formula & case & functional & remark & ⁷¹Ga quadrupolar coupling constant C_Q [MHz] \\
\hline
amorphous phase of InGaZnO$_{4}$ (3 K/ps quench) & Ga atom (bonded to 4 O at 1.82 to 1.87 Å), defect-free quenched configuration #5 & LAK on r²SCAN geometries & such values missed their lab check; a learned potential made the glass & -10.0 \\